DFT results

formula	space group	functional	result
Ta2NbWAg2	Cmmm	DFT-r2SCAN	N(E) within ~0.2 eV of E$_{F}$ 0.569 states/eV per atom; free-carrier plasma energy averaged over all directions 3.517 eV; orientationally averaged ρλ figure of merit 16.28 10⁻¹⁶ Ω m²
MgIrSb	F$\bar{4}$3m	HISS	N(E) within ~0.2 eV of E$_{F}$ 0.452 states/eV per atom; Fermi velocity averaged over the Fermi surface 9.114 10⁵ m/s
MgSn$_{2}$Te$_{3}$	P$\bar{3}$m1	DFT-PBEsol	N(E) within ~0.2 eV of E$_{F}$ 0.024 states/eV per atom; Hill-averaged shear modulus G$_{H}$ 25.50 GPa; polycrystalline Young's modulus (Hill) 65.06 GPa; stiffness matrix element C11 81.42 GPa; stiffness matrix element C12 27.22 GPa; stiffness matrix element C13 37.35 GPa
CoCuGa$_{2}$	I$\bar{4}$m2	DFT-PBEsol	N(E) within ~0.2 eV of E$_{F}$ 0.369 states/eV per atom; Fermi velocity averaged over the Fermi surface 4.950 10⁵ m/s; Hill-averaged shear modulus G$_{H}$ 54.04 GPa; polycrystalline Young's modulus (Hill) 145.6 GPa; Poisson's ratio (Hill) 0.347